First-principles data

Calculations on HgO<sub>6</sub>Sr<sub>2</sub>Te in #14 with DFT-r2SCAN yield a mass density of 6.89 g/cm^3, a formation energy with respect to competing phases of 2 meV per atom and an E<sub>coh</sub> of 4.28 eV atom⁻¹.